Calculated properties

The (010) surface of HoH2O2Cl [P21/m] (3.6 Å film) was studied in PBEsol+SOC (remark: doubtful: differences from other cells or methods may come from unequal k-meshes, smearings or other settings), where its largest orbital moment on one atom, in size equals 3.415 μB.